crystal & symmetry & system & method & volume [Å³/atom] \\
\hline
SiGe & P-6m2 & under biaxial strain of +1% in the (0001) plane & HSE06 hybrid DFT & 22 \\